First-principles data

| Compound | Space group | Theory | Remark | r2SCAN activation energy for dissociation of adsorbed H2S [eV] | H2S dissociated-state energy with the fragments next to each other (r2SCAN meta-GGA) [eV] | r2SCAN saddle-point energy for H2S dissociation [eV] |
|---|---|---|---|---|---|---|
| RhPd2As6 (100) | No. 14 | r2SCAN | on the first side of (100), S next to Pd, H to As | 0.34 | -0.34 | -0.17 |